amorphous In-Ga oxide (In:Ga = 2:1), O atom (bonded to 3 In and 1 Ga at 1.89 to 2.28 Å), defect-free, quenched sample 8 / LAK on r²SCAN geometries (remark: such values missed their lab check; a learned potential made the glass) / oxygen-17 quadrupolar coupling C_Q 2.81 MHz
a shorted capacitor of wurtzite AlN (0001) between O-ended IrO2(101) electrodes, 8 cation planes thick, rutile IrO2 strained to fit the film, single domain, polarized from bottom to top, with one N vacancy in the outermost layer at the bottom interface, one per 50 Å², neutral cell, planes counted from the interface that the polarization points away from / r²SCAN+rVV10 (remark: not checked against measurements; an electrode reconstructed) / mean net Bader charge on the cations of cation layer 1 2.42 e / mean net Bader charge on the cations of cation layer 2 2.40 e / mean net Bader charge on the cations of cation layer 3 2.40 e / mean net Bader charge on the cations of cation layer 4 2.40 e / mean net Bader charge on the cations of cation layer 5 2.40 e / mean net Bader charge on the cations of cation layer 6 2.40 e
free-standing (001) slab of polar orthorhombic (Pca21) HfO2 with 4 cation layers, polar axis c, 1×2 cell, with 1 × (O²⁻ added on the positive face and O²⁻ taken off on the negative face) per 52 Å² cell / r²SCAN on r²SCAN+rVV10 geometries (remark: not checked against measurements) / polymorph energy of the bulk from which the slab was cut, measured from the monoclinic (P21/c) bulk 61.7 meV per cation
amorphous In-Ga oxide (In:Ga = 3:1), O atom (neighbours Ga at 1.81 Å (which has 4 O), In at 2.09 Å (5 O), In at 2.13 Å (6 O)), defect-free, quenched sample 5, 1 eV broadening, energy scale calibrated to ZnO's measured peak / LAK with a full core hole on r²SCAN geometries (remark: not checked against measurements; a learned potential made the glass) / peak absorption cross section at the oxygen K edge (1st peak out of 3) 0.89 Mb / O K-edge absorption cross section at the 2nd of 3 peaks 1.01 Mb / O K-edge absorption cross section at the 3rd of 3 peaks 0.53 Mb
clean α-MoO3(010) surface, ligand transfer O* + GeF4 → O-GeF3* + F*, which hands F to a top Mo atom (originally bonded to 6 O), 1.29 nm² cell / transition-state theory on r²SCAN+rVV10 (remark: not checked against measurements; the slab may be too thin) / log10 of the reaction rate per free site (s⁻¹) from the gas at 1 Torr and 150 °C -3.9 / log10 of the reaction rate per free site (s⁻¹) from the gas at 1 Torr and 250 °C -3.0 / log10 of the reaction rate per free site (s⁻¹) from the gas at 1 Torr and 350 °C -2.4 / log10(k/s⁻¹) from the adsorbed state at 150 °C 2.9 / log10(k/s⁻¹) from the adsorbed state at 250 °C 4.6 / log10(k/s⁻¹) from the adsorbed state at 350 °C 5.7
Zr-alloyed RP Sr5Ti4O13 (1 Ti → Zr per 2 f.u.), stress-free, space group C2 / r²SCAN+rVV10 (remark: not checked against measurements) / largest deviation of O from its ideal lattice site 0.41 Å
S segregant at the coincidence interface between Cu(111) and β-Si3N4(0001), one solute atom per 0.50 nm², matched at 9:1 surface cells, rotated by 0°, Si3N4 strained by -0.3% and -0.3% / PBEsol (remark: the same calculation in r2SCAN missed its lab check; an idealized interface, with no sites tried inside the Si3N4; the conductor would break within itself first; the fracture surfaces are metastable; holds only for this coverage, as the guest rebuilds the face; includes a transfer of charge that parted faces wouldn't have) / effect of solute on work of separation, per solute atom, Rice-Wang (positive = cohesion-enhancing, negative = embrittling), Si3N4-side fracture surface carrying the solute -1.04 eV
amorphous In-Ga mixed oxide with a molar In-to-Ga ratio of 1:1, O atom (neighbours Ga at 1.87 Å (which has 4 O), In at 2.22 Å (6 O), In at 2.23 Å (5 O), In at 2.45 Å (6 O)), defect-free, quenched sample 5, 1 eV broadening, energy scale calibrated to ZnO's measured peak / LAK with a full core hole on r²SCAN geometries (remark: such values missed their lab check; a learned potential made the glass) / O K-edge onset energy (σ = 0.25 Mb) 531.94 eV / normalized first moment of the O K-edge XAS spectrum over 528–548 eV 538.49 eV / O K-edge XAS peak position (1st of 4 peaks) 533.6 eV / position of the 2nd of 4 oxygen K-edge absorption peaks 535.8 eV / E_peak (O K-edge absorption, peak 3 of 4) 537.7 eV / O K-edge XAS peak position (4th of 4 peaks) 547.4 eV
diffusion of the Ta vacancy along the (0001) twin boundary in WC-type TaN / RPBE (remark: not checked against measurements) / migration barrier along [11-20] 3.52 eV / migration barrier along [-1100] 3.52 eV / lowest-direction migration energy relative to bulk 1.81 eV / migration barrier in the easiest direction minus the bulk's, plus the segregation energy 0.76 eV
reaction Ir(CH2CHCH2)2* + O* → Ir(CH2CHCH2)* + CH2CH(CH2)O* on the Ir(111) surface / harmonic transition-state theory on optB88-vdW//rev-vdW-DF2 (remark: the same calculation in rev-vdW-DF2 missed its lab check on barriers; the saddle is only one stage's, and another may be higher; a lower path, on which other bonds change too, may exist; the barrier may be far too high, as the path may not begin at the reactant's lowest pose; DFT didn't follow the whole path) / log10 of the forward rate coefficient in s⁻¹ per surface site at 200 °C, for unit coverages of the reactants -4.7 / log10 of the forward rate coefficient in s⁻¹ per surface site at 300 °C, for unit coverages of the reactants -1.5 / log10 of the forward rate coefficient in s⁻¹ per surface site at 400 °C, for unit coverages of the reactants 0.7 / log10 of the reverse rate constant in s⁻¹ at 300 °C, per site at unit coverages 0.3
amorphous Ga-Zn mixed oxide with a molar Ga-to-Zn ratio of 1:5, O atom (bonded to 1 Ga and 3 Zn; 2.79 Å from the defect) at an O vacancy holding two H (charge +2; as one H on metal and a hydroxyl; the missing O was bonded to 4 Zn; nearest metals Zn at 1.9 Å, Zn at 1.9 Å, Zn at 2.3 Å, Zn at 2.9 Å and Zn at 3.1 Å) / r2SCAN (remark: not checked against measurements; a learned potential made the glass; without the cell's charged background, about 0.2 eV higher per unit of positive charge; with the core hole its sign may differ) / initial-state O 1s binding energy relative to the average for oxygen in the defect-free film 0.67 eV / initial-state oxygen 1s core-electron binding energy minus that of the same atom without the defect 0.65 eV
clean (0001) surface of cobalt, band of the Co-O stretch of O bonded to three Co and Mo (mixed with the Mo-O stretch of O bonded to three Co and Mo; one mode per cell) at the reacting site after the step MoOCl4 → MoOCl3* + Cl*, 0.8 nm² cell / PBEsol (remark: such values missed their lab check in r2SCAN+rVV10; the product may have lower forms) / harmonic vibrational frequency 555 cm⁻¹
homogeneous gas-phase protolytic reaction between SiH2I2 and CH3CH(CH3)OH producing SiH2IOCH(CH3)2 and HI / transition-state theory with Eckart tunneling on CCSD(T)//ωB97X-D3(BJ) (remark: the same calculation in ωB97M-V missed its lab check on rates; its basis overbinds saddles with such heavy atoms, so the barrier is probably too low) / log10 of the high-pressure-limit rate constant (cm³ molecule⁻¹ s⁻¹) at 100 °C -18.4 / log10 of the high-pressure-limit rate constant (cm³ molecule⁻¹ s⁻¹) at 200 °C -17.8 / log10 of the high-pressure-limit rate constant (cm³ molecule⁻¹ s⁻¹) at 300 °C -17.4 / log10 of the high-pressure-limit rate constant (cm³ molecule⁻¹ s⁻¹) at 400 °C -17.1
clean Si(111)-2×2 with adatoms, reaction GeH3SiH3(g) → GeH2SiH3* + H* (dissociative adsorption; GeH2SiH3 goes to the Si adatom and H to the Si rest atom) at an adatom and the nearest rest atom (bare Si and bare Si), 1.54 nm² cell / HSE06-D3(BJ)//r²SCAN+rVV10 (remark: not checked against measurements) / ΔE_ads before reaction (negative if bound) -0.54 eV / reaction energy relative to the separated reactants -2.37 eV
amorphous In2O3, O atom (of a hydroxyl; neighbours In at 2.11 Å (which has 6 O), In at 2.20 Å (6 O), In at 2.33 Å (6 O); H at 0.974 Å; 0.97 Å from the defect) at interstitial H (charge +1; as a hydroxyl; nearest metals In at 2.5 Å, In at 2.6 Å, In at 2.6 Å, In at 3.0 Å and In at 3.4 Å) / LAK on r²SCAN geometries (remark: such values missed their lab check; a learned potential made the glass) / oxygen-17 quadrupolar coupling C_Q -6.21 MHz / EFG asymmetry parameter η 0.30
the transition state of the gas-phase abstraction Ni(tmeda)Cl2 + F → Ni(CH3N(CH2)CH2CH2N(CH3)CH3)Cl2 + HF, doublet path; tmeda: tetramethylethylenediamine / ωB97X-D3(BJ) (remark: spin-contaminated) / imag. freq. (abs. value) 106 cm⁻¹ / Ni···F separation in the additional bonding contact between the reactants 1.85 Å / Mayer bond order of the additional Ni–F bond between the two reactants 0.60 / Hirshfeld group charge Q of the atoms originating from the first reactant 0.30 e / excess of spin-up over spin-down electrons on the first reactant's atoms 0.97